First-principles data

Crystal, System, Functional, Remark, Result
V_O + 2H defect close to the Al2O3/GaN(0001) interface, "2.7 Å deep in a-Al2O3 on Ga-face GaN (0001), interface 1", TASK, one site in one model; a metastable level in HSE06; the passivant doesn't stay bonded at the defect; includes a wider rearrangement of the stack; the defect moves or rebonds away from this site; the same calculation in HSE06 missed its lab check, "trap energy ET − EV for the +4/+3 transition, with respect to the GaN valence band 2.15 eV"
an N vacancy with added O near the interface of Si3N4 on the polar faces of GaN, "1.5 Å into the amorphous Si3N4 from interface 1, the Ga face, (0001), of GaN against Si3N4", r²SCAN, one site in one model; the defect moves or rebonds away from this site; the same calculation in HSE06 missed its lab check, "trap energy ET − EV for the +1/-1 transition, with respect to the GaN valence band 1.97 eV"
Ga vacancy near the interface between Al2SiO5 and GaN(0001), "3.5 Å deep in GaN from interface 1, the Ga-polar (0001) face of GaN in contact with Al2SiO5, 4-fold N coordinated", TASK, one site in one model; a metastable level in HSE06; the same calculation in HSE06 missed its lab check, "trap energy ET − EV for the 0/-1 transition, with respect to the GaN valence band 0.98 eV; trap energy ET − EV for the -1/-2 transition, with respect to the GaN valence band 1.36 eV"
an O vacancy near the interface of SiO2 on the polar faces of GaN, "2.5 Å into the amorphous SiO2 from interface 1, the Ga face, (0001), of GaN against SiO2", HSE06, one site in one model; a metastable level; the defect moves or rebonds away from this site; this method missed its lab check, "trap energy ET − EV for the +2/+1 transition, with respect to the GaN valence band 2.52 eV"